Relaxed structures from a DFT study of these cases:
- an N dangling bond (backed by three Ga) with S in place of the N near the interface of SiO2 on the polar faces of Al0.25Ga0.75N
- an N dangling bond (backed by three Ga) near the interface of SiO2 on the polar faces of Al0.25Ga0.75N

They can include metastable forms and reference structures, such as a clean host or a free molecule. Learned potentials proposed many of the starting structures, and made any amorphous part.

A periodic cell (Al20Ga59H5N74O73SSi33, charge +2), relaxed in r2SCAN:
265
Lattice="11.4786 0 0 -0.4415 11.4701 0 0.8757 -0.6175 24.9292" pbc="T T T"
S 7.227 1.917 0.43
N 2.303 8.82 0.442
N 8.517 7.138 0.49
N 4.619 11.018 0.564
N 9.454 4.163 0.685
N 3.309 5.71 0.73
N 0.184 6.444 0.703
N 5.433 7.932 0.675
N 6.243 4.941 0.755
N 7.8 10.284 0.822
N 1.909 0.393 0.869
N 10.429 1.107 0.925
N 4.103 2.697 0.945
N 1.04 3.384 0.855
N 10.769 9.542 0.851
Ga 10.308 7.695 1.234
Ga 4.085 9.271 1.21
Ga 3.765 0.832 1.303
Ga 11.192 4.711 1.349
Ga 8.057 5.388 1.268
Ga 1.93 7.029 1.274
Ga 7.245 8.473 1.294
Al 1.064 10.048 1.284
Ga 9.17 2.417 1.443
Ga 2.773 3.978 1.439
Al 5.021 6.203 1.391
Al 9.501 10.835 1.422
Ga 6.329 11.407 1.377
Al 0.64 1.638 1.46
Ga 5.822 3.266 1.537
N 10.289 7.711 3.218
N 4.119 9.219 3.221
N 1.116 9.975 3.205
N 6.787 0.071 3.304
N 3.744 0.848 3.282
N 0.645 1.635 3.327
N 11.187 4.685 3.296
N 8.05 5.437 3.255
N 5.018 6.219 3.29
N 1.986 7.007 3.263
N 7.175 8.473 3.253
N 9.457 10.785 3.304
N 9 2.396 3.362
N 5.913 3.21 3.43
N 2.819 3.993 3.372
Ga 1.968 0.315 3.881
Ga 10.352 1.098 3.941
Ga 9.412 4.214 3.94
Al 6.333 4.985 3.939
Al 3.274 5.746 3.92
Ga 0.18 6.479 3.884
Ga 8.532 7.216 3.899
Al 5.438 7.988 3.874
Al 2.395 8.754 3.889
Ga 10.799 9.491 3.862
Ga 7.686 10.254 3.922
Ga 4.577 11.009 3.927
Ga 7.221 1.867 3.95
Ga 4.12 2.643 3.96
Ga 1.043 3.428 3.958
N 1.952 0.337 5.83
N 6.338 4.971 5.832
N 3.245 5.755 5.823
N 5.428 8.026 5.787
N 2.417 8.737 5.819
N 10.788 9.51 5.816
N 10.333 1.105 5.874
N 7.204 1.833 5.892
N 4.126 2.645 5.897
N 1.008 3.44 5.891
N 9.456 4.208 5.887
N 0.199 6.45 5.862
N 8.538 7.243 5.857
N 7.638 10.304 5.879
N 4.611 11.005 5.891
Al 1.941 6.984 6.431
Al 6.778 0.083 6.486
Ga 3.712 0.836 6.489
Ga 0.633 1.618 6.481
Ga 8.992 2.39 6.461
Ga 5.912 3.181 6.491
Ga 2.796 3.959 6.463
Al 11.2 4.697 6.462
Ga 8.094 5.461 6.524
Ga 5.022 6.248 6.512
Ga 10.318 7.742 6.465
Ga 7.187 8.501 6.504
Al 4.153 9.252 6.462
Ga 1.069 10.028 6.464
Ga 9.446 10.771 6.458
N 1.94 6.963 8.337
N 6.775 0.104 8.386
N 3.684 0.885 8.444
N 0.661 1.575 8.427
N 8.989 2.381 8.383
N 5.878 3.222 8.447
N 2.821 3.919 8.402
N 11.196 4.672 8.352
N 10.29 7.776 8.422
N 4.19 9.231 8.377
N 1.078 10.095 8.434
N 9.453 10.765 8.398
N 8.049 5.444 8.48
N 5.071 6.246 8.509
N 7.147 8.481 8.474
Al 4.13 2.672 8.947
Ga 0.136 6.467 8.949
Ga 2.393 8.763 8.935
Ga 10.323 1.099 8.988
Ga 7.219 1.904 9.033
Ga 1.046 3.386 9.038
Ga 9.428 4.162 9.022
Ga 3.285 5.687 9.039
Ga 7.673 10.282 9.017
Ga 4.572 11.042 9.039
Al 1.972 0.368 9.066
Al 6.328 4.947 9.137
Ga 8.529 7.24 9.107
Ga 10.798 9.541 9.095
Al 5.431 8.008 9.163
N 4.087 2.737 10.788
N 10.307 1.119 10.891
N 9.447 4.101 10.936
N 0.157 6.504 10.882
N 2.371 8.692 10.87
N 7.706 10.291 10.934
N 2.003 0.4 11.014
N 7.262 1.916 10.983
N 0.991 3.313 10.99
N 3.208 5.723 11.03
N 4.541 11.027 11.025
N 6.323 4.929 11.099
N 8.54 7.248 11.057
N 10.841 9.59 11.112
Al 1.886 6.964 11.212
N 5.352 8.08 11.157
Ga 6.796 0.113 11.534
Ga 3.816 1.008 11.542
Ga 11.206 4.68 11.527
Al 0.558 1.537 11.58
Al 9.023 2.366 11.577
Ga 5.827 3.082 11.592
Ga 2.758 3.899 11.64
Ga 1.204 10.067 11.625
Ga 9.435 10.838 11.586
Ga 8.153 5.41 11.661
Ga 10.332 7.748 11.732
Ga 7.216 8.547 11.706
Al 3.952 9.344 11.672
Ga 4.983 6.22 11.813
O 5.061 1.954 13.023
O 2.65 9.791 13.107
O 11.716 0.942 13.191
H 2.738 3.778 13.173
O 6.952 -0.06 13.3
O 9.323 2.139 13.264
O 11.396 5.145 13.263
H 10.478 7.865 13.272
O 8.709 5.223 13.366
O 7.535 8.919 13.469
O 4.995 6.008 13.628
O 9.09 11.039 13.746
Si 10.303 1.084 13.981
Si 7.5 10.413 14.064
Si 10.095 5.228 14.199
O 3.269 7.698 14.53
Si 5.195 2.266 14.64
O 6.383 3.397 14.741
Si 2.997 9.28 14.671
Si 4.124 6.364 14.943
O 4.399 10.03 14.882
O 3.718 2.737 15.107
O 10.085 6.567 15.144
O 10.163 4.009 15.237
O 2.971 5.242 15.216
O 10.629 1.462 15.512
O 5.578 1.009 15.563
O 6.907 10.481 15.576
O 1.151 3.24 15.686
Si 2.682 3.761 15.815
O 7.746 5.594 15.84
O 1.894 9.525 15.819
Si 5.352 10.908 15.856
Si 11.071 2.955 16.035
Si 7.112 4.079 16.038
O 5.009 6.612 16.315
Si 8.926 6.678 16.268
O 8.627 8.275 16.493
O 10.921 9.637 16.628
O 8.127 3.023 16.722
O 5.901 4.295 17.097
Si 0.964 9.374 17.16
Si 9.472 9.393 17.337
O 4.836 10.548 17.334
O 2.988 3.797 17.377
O 10.611 3.074 17.59
Si 5.568 5.786 17.639
O 8.626 10.754 17.606
O 9.451 6.175 17.714
O 1.073 7.913 17.895
Si 9.047 2.974 18.072
O 1.427 10.511 18.237
O 6.909 6.299 18.446
Si 3.129 4.617 18.742
O 4.382 5.65 18.717
O 9.864 8.9 18.835
Si 5.353 -0.458 18.884
Si 8.463 0.039 18.933
O 8.86 1.593 18.863
Si 8.409 5.787 18.901
O 1.821 5.537 18.978
O 6.885 -0.07 19.113
O 4.471 0.893 19.095
O 8.546 4.175 19.053
Si 1.373 7.062 19.27
Si 1.663 -0.381 19.753
O 3.393 3.433 19.799
O 4.448 9.742 19.8
O 2.058 1.18 19.914
Si 3.541 1.847 20.038
O 2.587 7.824 20.022
Si 9.928 9.831 20.174
O 8.634 10.777 20.245
O 11.174 10.85 20.186
O 8.883 6.5 20.266
O 11.561 6.895 20.254
Si 3.257 9.119 20.713
O 2.145 10.291 20.818
Si 10.17 7.12 21.035
O 10.009 8.71 21.321
O 4.244 1.841 21.495
O 5.868 -0.219 22.062
O 3.652 8.687 22.244
O 10.111 6.425 22.534
Si 5.201 1.146 22.553
O 6.161 8.6 23.115
O 5.383 4.206 23.211
O 1.578 7.294 23.219
O 10.288 1.921 23.331
O 6.349 2.037 23.301
O 11.517 4.283 23.273
O 8.833 4.113 23.404
O 2.772 4.662 23.36
O 7.407 6.201 23.403
O 7.808 10.805 23.434
O 1.585 0.873 23.503
O 4.697 6.585 23.531
Si 2.704 8.373 23.54
Ga 6.048 10.337 23.488
O 8.751 8.264 23.581
O 10.382 10.313 23.649
O 4.166 0.581 23.729
Ga 7.066 3.798 23.737
Ga 1.22 5.568 23.671
Si 8.982 6.677 23.668
O 1.982 9.839 23.686
Si 10.266 3.451 23.788
Si 6.17 7.215 23.825
Ga 11.316 0.569 23.856
Si 4.211 5.062 23.862
Si 2.732 -0.086 24.037
Si 8.902 9.798 23.967
H 1.947 2.758 24.758
H 11.596 9.017 24.759
H 5.088 2.129 24.862

A periodic cell (Al20Ga59H5N74O73SSi33), relaxed in r2SCAN:
265
Lattice="11.4786 0 0 -0.4415 11.4701 0 0.8757 -0.6175 24.9292" pbc="T T T"
N 2.301 8.829 0.45
S 7.242 1.934 0.451
N 8.511 7.144 0.492
N 4.619 11.028 0.562
N 9.457 4.17 0.69
N 3.3 5.725 0.746
N 0.182 6.455 0.717
N 5.43 7.934 0.682
N 6.24 4.933 0.757
N 10.767 9.554 0.849
N 7.794 10.296 0.813
N 1.906 0.402 0.872
N 10.427 1.12 0.931
N 4.116 2.707 0.949
N 1.043 3.393 0.858
Ga 10.301 7.705 1.236
Ga 4.089 9.283 1.208
Ga 3.77 0.842 1.296
Ga 8.046 5.386 1.259
Ga 1.931 7.039 1.284
Ga 7.24 8.485 1.292
Al 1.063 10.059 1.286
Ga 2.78 3.985 1.438
Ga 11.188 4.718 1.353
Al 5.025 6.197 1.387
Al 9.495 10.849 1.418
Ga 6.328 11.43 1.371
Al 0.636 1.646 1.464
Ga 9.155 2.426 1.464
Ga 5.839 3.263 1.556
N 10.287 7.72 3.218
N 4.118 9.227 3.222
N 1.115 9.983 3.205
N 6.788 0.077 3.303
N 3.746 0.857 3.281
N 0.648 1.645 3.329
N 11.189 4.695 3.299
N 8.05 5.444 3.255
N 5.019 6.226 3.291
N 1.986 7.017 3.271
N 7.175 8.482 3.251
N 9.456 10.795 3.3
N 9.01 2.409 3.381
N 5.911 3.219 3.448
N 2.82 4 3.373
Ga 1.97 0.326 3.88
Ga 10.353 1.11 3.946
Ga 9.412 4.223 3.948
Al 6.335 4.992 3.943
Al 3.276 5.753 3.92
Ga 0.179 6.488 3.887
Ga 8.529 7.222 3.897
Al 5.438 7.995 3.871
Al 2.396 8.763 3.891
Ga 10.795 9.502 3.863
Ga 7.683 10.265 3.922
Ga 4.58 11.019 3.925
Ga 7.226 1.874 3.95
Ga 4.122 2.65 3.965
Ga 1.044 3.437 3.96
N 1.955 0.342 5.827
N 6.34 4.981 5.833
N 3.247 5.76 5.822
N 5.43 8.033 5.784
N 2.419 8.743 5.818
N 10.79 9.516 5.814
N 10.338 1.11 5.876
N 7.207 1.84 5.893
N 4.125 2.651 5.9
N 1.008 3.447 5.89
N 9.458 4.22 5.89
N 0.2 6.455 5.861
N 8.538 7.25 5.853
N 7.639 10.311 5.877
N 4.613 11.011 5.89
Al 1.941 6.988 6.43
Al 6.781 0.091 6.485
Ga 3.713 0.841 6.49
Ga 0.635 1.623 6.483
Ga 8.995 2.398 6.459
Ga 5.914 3.188 6.491
Ga 2.794 3.964 6.467
Al 11.2 4.701 6.467
Ga 8.095 5.47 6.53
Ga 5.023 6.254 6.513
Ga 10.318 7.748 6.466
Ga 7.19 8.509 6.504
Al 4.156 9.259 6.46
Ga 1.07 10.035 6.462
Ga 9.448 10.78 6.459
N 1.943 6.965 8.331
N 6.776 0.11 8.383
N 3.687 0.887 8.442
N 0.666 1.579 8.426
N 8.991 2.386 8.38
N 5.881 3.229 8.446
N 2.824 3.923 8.401
N 11.199 4.672 8.35
N 10.293 7.775 8.415
N 4.193 9.235 8.373
N 1.082 10.098 8.429
N 9.455 10.768 8.394
N 8.051 5.448 8.481
N 5.074 6.25 8.507
N 7.148 8.484 8.469
Al 4.131 2.679 8.946
Ga 2.395 8.763 8.926
Ga 10.325 1.105 8.981
Ga 7.222 1.911 9.03
Ga 1.046 3.393 9.048
Ga 9.432 4.167 9.026
Ga 3.287 5.689 9.041
Ga 0.133 6.468 8.953
Ga 7.673 10.285 9.01
Ga 4.576 11.046 9.035
Al 1.973 0.372 9.062
Al 6.334 4.953 9.139
Ga 8.531 7.245 9.114
Ga 10.795 9.54 9.087
Al 5.436 8.011 9.159
N 4.099 2.731 10.782
N 10.314 1.121 10.886
N 9.447 4.104 10.936
N 0.168 6.492 10.878
N 2.375 8.689 10.861
N 7.707 10.292 10.928
N 2.006 0.393 11.011
N 7.267 1.917 10.982
N 1.005 3.31 10.992
N 3.215 5.724 11.026
N 4.546 11.026 11.023
N 6.328 4.933 11.1
N 8.551 7.246 11.055
N 10.844 9.581 11.087
Al 1.889 6.957 11.2
N 5.356 8.08 11.151
Ga 6.807 0.114 11.528
Ga 3.82 1.007 11.525
Ga 11.211 4.674 11.528
Ga 9.448 10.833 11.545
Al 0.563 1.54 11.573
Al 9.033 2.37 11.565
Ga 5.831 3.083 11.581
Ga 1.195 10.056 11.594
Ga 2.762 3.893 11.659
Ga 8.173 5.408 11.663
Ga 7.231 8.541 11.693
Al 3.957 9.339 11.659
Ga 4.987 6.215 11.803
Ga 10.345 7.743 11.754
O 5.064 1.959 13.029
O 2.664 9.766 13.106
O 11.72 0.947 13.189
H 2.811 3.782 13.177
O 6.953 -0.063 13.299
O 9.315 2.125 13.257
O 11.396 5.135 13.269
H 10.55 7.858 13.268
O 8.698 5.249 13.379
O 7.529 8.91 13.464
O 4.994 6.025 13.629
O 9.094 11.029 13.751
Si 10.301 1.074 13.969
Si 7.506 10.405 14.049
Si 10.087 5.23 14.191
Si 5.197 2.261 14.64
O 3.264 7.69 14.578
Si 2.997 9.274 14.671
O 6.377 3.401 14.753
Si 4.13 6.355 14.949
O 4.394 10.03 14.895
O 3.725 2.711 15.139
O 10.148 3.993 15.223
O 2.986 5.228 15.231
O 10.095 6.545 15.175
O 10.626 1.45 15.505
O 5.601 1.007 15.562
O 6.915 10.468 15.567
O 1.146 3.232 15.677
Si 2.68 3.745 15.812
O 1.882 9.531 15.812
Si 5.366 10.905 15.85
O 7.74 5.585 15.875
Si 11.062 2.949 16.015
Si 7.11 4.071 16.049
O 5.021 6.596 16.323
Si 8.936 6.661 16.278
O 8.62 8.257 16.508
O 10.908 9.638 16.629
O 8.12 3.006 16.73
O 5.9 4.274 17.116
Si 0.953 9.37 17.15
Si 9.46 9.382 17.338
O 4.862 10.551 17.334
O 2.965 3.781 17.38
O 10.611 3.062 17.579
Si 5.566 5.768 17.647
O 8.608 10.739 17.613
O 9.449 6.168 17.735
O 1.057 7.906 17.886
Si 9.051 2.963 18.07
O 1.42 10.504 18.23
O 6.898 6.279 18.471
Si 3.114 4.605 18.74
O 4.368 5.636 18.714
O 9.862 8.896 18.836
Si 5.352 -0.465 18.887
Si 8.457 0.031 18.942
O 8.866 1.581 18.864
Si 8.404 5.774 18.912
O 1.808 5.53 18.97
O 6.88 -0.071 19.138
O 4.462 0.882 19.091
O 8.551 4.161 19.058
Si 1.359 7.056 19.262
Si 1.663 -0.388 19.747
O 3.379 3.424 19.798
O 4.434 9.716 19.768
O 2.053 1.173 19.904
Si 3.538 1.837 20.045
O 2.572 7.82 20.005
O 11.548 6.882 20.247
Si 9.93 9.824 20.176
O 8.635 10.769 20.25
O 11.172 10.846 20.178
O 8.873 6.495 20.274
Si 3.255 9.108 20.706
O 2.143 10.281 20.806
Si 10.162 7.11 21.043
O 10.017 8.704 21.318
O 4.239 1.835 21.492
O 5.747 -0.291 22.045
O 3.644 8.651 22.223
Si 5.215 1.133 22.545
O 10.096 6.418 22.535
O 6.159 8.606 23.131
O 6.421 1.951 23.224
O 1.562 7.315 23.236
O 10.311 1.942 23.309
O 5.37 4.192 23.278
O 11.498 4.313 23.281
O 8.806 4.1 23.421
O 2.768 4.69 23.368
O 7.401 6.227 23.398
O 7.807 10.798 23.389
O 1.58 0.87 23.501
Si 2.716 8.372 23.544
Ga 6.05 10.354 23.459
O 4.674 6.61 23.553
O 8.779 8.273 23.579
O 10.378 10.331 23.646
Ga 7.039 3.665 23.724
Ga 1.215 5.582 23.689
Si 8.968 6.683 23.672
O 2.025 9.855 23.675
O 4.161 0.637 23.751
Si 10.253 3.461 23.792
Si 6.159 7.218 23.831
Ga 11.309 0.586 23.873
Si 4.215 5.074 23.873
Si 2.743 -0.066 24.039
Si 8.895 9.812 23.956
H 1.949 2.766 24.761
H 11.593 9.026 24.757
H 5.092 2.135 24.864

A periodic cell (Al20Ga59H5N74O73SSi33, charge +1, net moment 1 μB), relaxed in HSE06:
265
Lattice="11.4786 0 0 -0.4415 11.4701 0 0.8757 -0.6175 24.9292" pbc="T T T"
S 7.224 1.982 0.388
N 2.325 8.835 0.43
N 8.554 7.173 0.516
N 4.627 11.048 0.561
N 9.488 4.197 0.71
N 0.223 6.455 0.722
N 5.446 7.96 0.689
N 6.304 5.033 0.838
N 3.342 5.726 0.772
N 7.799 10.315 0.819
N 1.907 0.403 0.881
N 10.417 1.131 0.929
N 4.13 2.722 0.917
N 1.063 3.395 0.873
N 10.78 9.566 0.859
Ga 4.097 9.309 1.224
Ga 3.772 0.862 1.305
Ga 8.125 5.433 1.345
Ga 1.96 7.049 1.297
Ga 10.35 7.718 1.258
Ga 7.265 8.51 1.316
Al 1.077 10.059 1.301
Ga 6.782 0.003 1.367
Ga 11.225 4.725 1.383
Al 9.503 10.86 1.431
Al 0.63 1.652 1.474
Ga 9.148 2.442 1.454
Ga 5.848 3.305 1.526
Ga 2.796 3.983 1.467
Al 5.036 6.252 1.455
N 10.31 7.73 3.227
N 4.133 9.244 3.219
N 1.133 9.99 3.209
N 6.798 0.103 3.29
N 3.757 0.876 3.274
N 0.655 1.654 3.331
N 11.208 4.706 3.314
N 8.081 5.465 3.294
N 5.032 6.25 3.326
N 2.006 7.029 3.272
N 7.19 8.496 3.26
N 9.467 10.805 3.304
N 9.013 2.425 3.366
N 5.923 3.245 3.417
N 2.837 4.012 3.383
Ga 1.981 0.338 3.886
Ga 10.357 1.123 3.949
Al 3.287 5.766 3.944
Ga 0.199 6.499 3.908
Ga 8.551 7.248 3.927
Al 5.454 8.02 3.898
Al 2.413 8.773 3.904
Ga 10.81 9.515 3.874
Ga 7.691 10.288 3.929
Ga 4.593 11.04 3.929
Ga 7.233 1.898 3.952
Ga 4.144 2.667 3.973
Ga 1.059 3.442 3.975
Ga 9.436 4.227 3.971
Al 6.352 5.006 3.961
N 1.966 0.352 5.824
N 6.353 4.989 5.839
N 3.258 5.768 5.833
N 5.443 8.047 5.795
N 2.432 8.753 5.821
N 10.801 9.526 5.815
N 10.345 1.122 5.872
N 7.215 1.854 5.886
N 4.14 2.661 5.897
N 1.021 3.453 5.894
N 9.471 4.226 5.898
N 0.213 6.465 5.868
N 8.551 7.265 5.866
N 7.648 10.325 5.874
N 4.623 11.024 5.882
Al 1.954 6.996 6.443
Al 6.79 0.104 6.488
Ga 3.722 0.852 6.494
Ga 0.643 1.63 6.489
Ga 9.004 2.404 6.469
Ga 5.924 3.198 6.502
Ga 2.805 3.97 6.477
Al 11.214 4.708 6.479
Ga 8.108 5.48 6.54
Ga 5.036 6.265 6.522
Ga 10.333 7.76 6.481
Ga 7.201 8.525 6.517
Al 4.168 9.271 6.466
Ga 1.081 10.047 6.468
Ga 9.457 10.791 6.463
N 1.952 6.97 8.336
N 6.783 0.119 8.379
N 3.694 0.894 8.438
N 0.673 1.584 8.425
N 8.998 2.39 8.381
N 5.889 3.235 8.447
N 2.832 3.928 8.402
N 11.208 4.676 8.354
N 10.303 7.782 8.42
N 4.202 9.244 8.37
N 1.089 10.106 8.425
N 9.462 10.774 8.391
N 8.059 5.454 8.481
N 5.083 6.257 8.504
N 7.158 8.492 8.471
Al 4.138 2.684 8.949
Ga 2.404 8.771 8.921
Ga 10.332 1.108 8.983
Ga 7.229 1.917 9.033
Ga 9.439 4.171 9.029
Ga 3.299 5.694 9.043
Ga 0.141 6.472 8.957
Ga 7.681 10.294 9.011
Ga 4.583 11.053 9.034
Al 1.98 0.378 9.064
Ga 1.054 3.396 9.053
Al 6.342 4.96 9.145
Ga 8.539 7.25 9.118
Ga 10.803 9.548 9.094
Al 5.445 8.018 9.159
N 4.104 2.732 10.779
N 2.379 8.693 10.845
N 10.317 1.121 10.88
N 9.451 4.108 10.934
N 0.176 6.492 10.877
N 7.714 10.298 10.924
N 2.014 0.395 11.01
N 7.269 1.919 10.978
N 1.007 3.312 10.993
N 3.221 5.729 11.019
N 4.548 11.029 11.015
N 6.33 4.935 11.099
N 8.556 7.247 11.052
N 5.361 8.082 11.143
N 10.85 9.585 11.086
Al 1.897 6.961 11.182
Ga 6.81 0.115 11.521
Ga 3.824 1.01 11.52
Ga 11.213 4.676 11.534
Al 0.565 1.54 11.567
Al 9.039 2.373 11.556
Ga 5.834 3.085 11.577
Al 3.96 9.338 11.643
Ga 1.201 10.055 11.589
Ga 9.453 10.836 11.552
Ga 2.766 3.897 11.651
Ga 8.175 5.41 11.664
Ga 7.236 8.545 11.682
Ga 4.99 6.219 11.802
Ga 10.352 7.744 11.751
O 5.053 1.964 13.024
O 2.66 9.728 13.091
O 11.715 0.932 13.174
O 9.323 2.126 13.243
H 2.823 3.785 13.172
O 6.937 -0.071 13.289
O 11.37 5.146 13.27
H 10.555 7.855 13.271
O 8.68 5.239 13.381
O 7.531 8.914 13.447
O 4.988 6.037 13.627
O 9.081 11.034 13.725
Si 10.3 1.071 13.952
Si 7.497 10.404 14.031
Si 10.065 5.225 14.194
Si 5.175 2.244 14.638
O 3.259 7.671 14.609
Si 2.974 9.248 14.66
O 6.35 3.381 14.777
O 4.357 10.02 14.894
Si 4.129 6.337 14.954
O 3.703 2.685 15.139
O 10.142 3.986 15.222
O 2.989 5.205 15.215
O 10.058 6.532 15.185
O 10.624 1.442 15.487
O 6.898 10.455 15.545
O 5.575 0.984 15.551
O 1.135 3.223 15.673
Si 2.667 3.732 15.799
O 1.824 9.496 15.767
Si 5.35 10.885 15.826
O 7.715 5.549 15.896
Si 11.053 2.937 16.006
Si 7.091 4.036 16.07
O 5.015 6.55 16.336
Si 8.901 6.629 16.288
O 8.559 8.217 16.519
O 10.85 9.576 16.615
O 8.112 2.978 16.736
Si 0.903 9.313 17.101
O 5.898 4.237 17.152
Si 9.404 9.342 17.332
O 4.864 10.52 17.317
O 2.945 3.784 17.369
O 10.604 3.038 17.57
O 8.564 10.704 17.613
Si 5.562 5.734 17.662
O 9.425 6.149 17.746
O 1.037 7.86 17.852
Si 9.05 2.936 18.066
O 1.364 10.439 18.184
O 6.885 6.24 18.504
Si 3.098 4.595 18.73
O 4.36 5.61 18.73
O 9.803 8.86 18.832
Si 5.329 -0.468 18.851
Si 8.423 0.017 18.93
O 8.868 1.554 18.858
Si 8.396 5.736 18.923
O 4.419 0.872 19.031
O 1.801 5.52 18.991
O 6.843 -0.045 19.132
O 8.553 4.126 19.064
Si 1.345 7.048 19.241
Si 1.595 -0.426 19.674
O 1.949 1.149 19.735
O 3.344 3.393 19.778
O 4.412 9.743 19.777
Si 3.424 1.795 19.926
O 2.55 7.831 19.984
O 11.123 10.804 20.149
O 11.541 6.903 20.237
Si 9.87 9.799 20.156
O 8.583 10.748 20.241
O 8.878 6.432 20.301
Si 3.216 9.122 20.68
O 2.105 10.3 20.757
Si 10.158 7.107 21.028
O 9.956 8.691 21.311
O 3.977 1.669 21.438
O 5.798 -0.296 22.05
O 3.606 8.688 22.216
Si 5.011 1.024 22.429
O 10.149 6.463 22.55
O 6.256 1.985 22.927
O 6.111 8.592 23.13
O 1.612 7.269 23.231
O 10.299 1.975 23.342
O 11.588 4.291 23.291
O 5.45 3.989 23.435
O 8.938 4.236 23.426
O 2.851 4.612 23.396
O 7.436 6.195 23.439
O 7.787 10.781 23.407
O 1.552 0.871 23.531
O 4.802 6.465 23.497
Si 2.693 8.388 23.539
Ga 6.038 10.338 23.503
O 8.714 8.257 23.604
O 10.358 10.327 23.648
O 4.121 0.56 23.727
Ga 1.306 5.547 23.705
Si 9.05 6.691 23.703
O 1.953 9.839 23.689
Si 10.329 3.49 23.825
Ga 7.191 4.227 23.84
Ga 11.277 0.587 23.875
Si 4.282 4.988 23.924
Si 6.178 7.231 23.861
Si 8.884 9.804 23.969
Si 2.686 -0.091 24.063
H 5.082 2.172 24.835
H 1.967 2.766 24.779
H 11.606 9.045 24.77
